DFT results

1. orthorhombic Mg5Zn [Amm2]: DFT-r2SCAN mean Bader basin volume (Mg) 12.4 Å³, mean Bader basin volume (Zn) 38.8 Å³
2. tetragonal Mo2IrB2 [P4/mbm]: DFT-r2SCAN mean Bader basin volume (Mo) 12.2 Å³, mean Bader basin volume (Ir) 16.3 Å³, mean Bader basin volume (B) 7.8 Å³